DFT results

Within r2SCAN, an O atom (bonded to 3 Ga; 3.66 Å from the defect) at interstitial H (charge +1; as a hydroxyl; nearest metals Ga at 2.4 Å, In at 2.5 Å, Ga at 2.5 Å, In at 2.6 Å and In at 3.3 Å) in amorphous ternary oxide containing indium and gallium in a mole ratio of 3 to 1 (remark: such values missed their lab check; a learned potential made the glass) is found to have a quadrupole coupling C_Q of ¹⁷O of 3.55 MHz and a field-gradient asymmetry η of 0.69.
Within r2SCAN+rVV10, a free-standing (011) slab of polar orthorhombic (Pca21) Hf₀.₅Zr₀.₅O₂ with 8 cation layers (polarization along the c axis, alternating Hf/Zr layers, NH₂⁻ added to the positive side and H⁺ to the negative side, 1 of each per 37 Å² surface cell) (remark: not checked against measurements) is found to have a surface energy (mean of both faces, relative to the crystal and free NH3 at 0 K) of 1.53 J/m², an energy relative to the bulk monoclinic (P21/c) phase and free NH3 at 0 K of 486.2 meV per cation and an energy of the crystal that it was cut from relative to the bulk monoclinic (P21/c) phase of 38.7 meV per cation.
The reaction O-H* + HfI4 → O-HfI3* + HI on a-WO₃ surface (4.1 OH nm⁻²) representing the native oxide of tungsten (in-plane cell area 1.46 nm², pressure of the gas 10 Pa) was studied in transition-state theory on rev-vdW-DF2//r2SCAN+rVV10 (remark: this method missed its lab check on sticking probabilities; one patch of a glass that a learned potential made), where its log10 of the net rate per site in s⁻¹, ignoring competing reactions (150 °C) equals 3.9, its log10 of the net rate per site in s⁻¹, ignoring competing reactions (250 °C) equals 3.2, its log10 of the net rate per site in s⁻¹, ignoring competing reactions (350 °C) equals 2.5 and its log10 of the net rate per site in s⁻¹, ignoring competing reactions (450 °C) equals 2.0.
Within rev-vdW-DF2, *SiCl₄ → *SiCl₃ + *Cl over Mo(110) (remark: this method missed its lab check; the saddle is mainly another motion than the bond's breaking; further bonds break past the saddle) is found to have an activation barrier from the adsorbed reactant of 0.05 eV and an energy of the transition state relative to the gas-phase reactant of -0.62 eV.
gaseous Fe(C2H4)(CO)3⁻ (anion of: tricarbonyl(ethylene)iron) was studied in ωB97M-V//ωB97X-D3(BJ), where its ground-state spin multiplicity equals 2.
missing O atom with N added, near the boundary of amorphous Al₂O₃ on amorphous In₃GaZn₂O₈ (z = 0.4 Å into amorphous Al₂O₃, with z = 0 at interface 2) was studied in HSE06 (remark: one site in one model; this method missed its lab check), where its isotropic N-14 hyperfine coupling of the atom with the most spin (charge state 0) equals 24.9 MHz.
Within r2SCAN+rVV10//rev-vdW-DF2, *CH₃N(CH₃)CH₂C(CH₂)O → *CH₃N(CH₂)CH₂C(CH₂)O + *H over Cu(111) (remark: the same calculation in rev-vdW-DF2 missed its lab check) is found to have an activation barrier from the adsorbed reactant of 1.44 eV.
the reaction Cu(acac)* + H* → Cu* + Hacac* on Al-terminated θ-CuAl2(001) (Hacac: acetylacetone (enol), acac: acetylacetonate) was studied in rev-vdW-DF2 (remark: this method missed its lab check; the surface itself rearranges), where its activation barrier from the separately adsorbed reactants equals 1.28 eV.
The reaction Hf(NMe2)4 → Hf(NMe2)3* + NMe2* (Hf(NMe2)4 = tetrakis(dimethylamido)hafnium) at a full inhibitor layer of acetic acid (bound by AcOH → C2H3O2* + ½ H2; 7.4 per nm²), less one molecule per cell, on clean tungsten (110) surface (1.48 nm² of surface per supercell) was studied in rev-vdW-DF2//r2SCAN+rVV10 (remark: not checked against measurements; from a constrained structure, not a true saddle; the inhibitors move aside, over an unknown barrier), where its transition-state energy (relative to the separated reactants) equals 3.68 eV, its activation barrier (from the adsorbed state) equals 4.12 eV and its shift of the transition-state energy by the inhibitor (inhibited less uninhibited surface, each at its best site) equals 6.68 eV.
Within HSE06 (partly with r2SCAN force constants) + T-matrix and Boltzmann transport, the nickel interstitial in zinc-blende GaAs (defect conc. 1E20/cm³, charge 0) (remark: the same calculation in r2SCAN missed its lab check) is found to have a reduction of the lattice thermal conductivity at 300 K of 40 % and an added thermal resistivity at 300 K of 15 m K/kW.
An H atom (neighbours Ga at 1.63 Å (which has 3 O), In at 1.90 Å (4 O); nearest O at 2.64 and 2.70 Å) at an O vacancy holding one H (charge -1; as H on metal; the missing O was bonded to 1 In and 2 Ga; nearest metals Ga at 1.6 Å, In at 2.1 Å, Ga at 2.5 Å, Zn at 3.4 Å and In at 3.5 Å) in InGaZnO₄ in a low-density amorphous state at 5.53 g/cm³ was studied in r2SCAN (remark: such values missed their lab check, which had only other elements; a learned potential made the glass; metals trap two of the electrons, and in HSE06 such forms are almost never as stable as charge +1; includes a lasting rearrangement of the glass), where its quadrupole coupling C_Q of ²H equals 0.089 MHz and its field-gradient asymmetry η equals 0.16.
HgTl (Pm-3m) (r2SCAN structure) was studied in HSE06, where its product ρλ of resistivity and mean free path (constant mean free path) equals 8.91 ×10⁻¹⁶ Ω m².